DFT results

DFT-PBEsol predicts that a (1 1 0) slab of SrPdCdGa2 (P4/nmm) (6.6 Å film) (remark: doubtful) has a D(E) averaged from about 0.2 eV below to about 0.2 eV above E_F of 0.557 states/eV per atom. WC gives a (11-20) surface slab of YB2 (about 10 Å thick) a D(E) averaged from about 0.2 eV below to about 0.2 eV above E_F of 0.479 states/eV per atom. LDA (VWN) predicts that a (0 0 1) slab of rock-salt TiN (Fm-3m) (4.2 Å film) has a D(E) averaged from about 0.2 eV below to about 0.2 eV above E_F of 0.566 states/eV per atom. DFT-PBEsol gives a (1 1 0) slab of VTaC2 (P4/mmm) (4.4 Å film) a D(E) averaged from about 0.2 eV below to about 0.2 eV above E_F of 0.481 states/eV per atom. DFT-r2SCAN predicts that a (11-20) slab of WMo6 (R-3) (5.9 Å film) has a D(E) averaged from about 0.2 eV below to about 0.2 eV above E_F of 0.944 states/eV per atom. DFT-PBE predicts that RuRh5 (C2/m) has a D(E) averaged from about 0.2 eV below to about 0.2 eV above E_F of 1.126 states/eV per atom. DFT-PBE gives a (0 0 1) slab of ordered W0.5Mo0.5Si2 (I41/amd) (15.6 Å film) a D(E) averaged from about 0.2 eV below to about 0.2 eV above E_F of 0.297 states/eV per atom. DFT-PBE gives a (1 0 0) slab of TiVO4 (Cmmm) (9.8 Å film) a D(E) averaged from about 0.2 eV below to about 0.2 eV above E_F of 0.336 states/eV per atom, a spin polarization near E_F of 98.04 % and a maximum site-projected spin moment of 0.990 Bohr magnetons.